Computed values

compound, symmetry, case, experiment, theory, remark, result
HP1-silicon disulfide, P2₁/c, -, -, vdW-DF-C09, -, computed smallest direct gap 2.737 eV
C₅BCl₂MnO₅, Fdd2, external pressure of 3 GPa, -, r²SCAN0, -, computed smallest direct gap 5.986 eV
SnPt3S8, C2/m, "+2.4% biaxial strain in the (100) plane, other dimensions held", -, PBE0, -, computed smallest direct gap 2.433 eV
BeSnPSb, Cc, -, -, HISS, -, computed smallest direct gap 1.179 eV
dimorphite (As4S3), Pnma, -1% biaxial strain in the (001) plane, -, DD-r²SCANH, doubtful: the cell may not be fully relaxed, computed smallest direct gap 3.485 eV
C₁₀H₆N₄O₄, Fmmm, external pressure of 1.5 GPa, -, HSE03, -, computed smallest direct gap 2.627 eV
HfO₃, Cmcm, +0.5% isotropic strain within the (010) plane, -, HSE06+D3(BJ), -, computed smallest direct gap 5.532 eV; median energy of the optical transitions 11.92 eV
tin(IV) sulfide, P6̄m2, -, "SnS2 (CdI2 type (C6), P-3m1): smallest direct gap 2.88 eV (direct transition, optical absorption)", GW (G0W0 from r²SCAN), -, computed smallest direct gap 1.417 eV; median energy of the optical transitions 6.145 eV